{"compound": "tetragonal YNbSi", "space_group": "P4/nmm, no. 129", "system": "(100) facet, 13.9 Å film", "method": "GGA-PBEsol", "surface formation energy [J m⁻²]": 1.96}
{"compound": "monoclinic InAlCl₆", "space_group": "C2, no. 5", "method": "r2SCAN+rVV10", "calculated direct band gap [eV]": 4.485}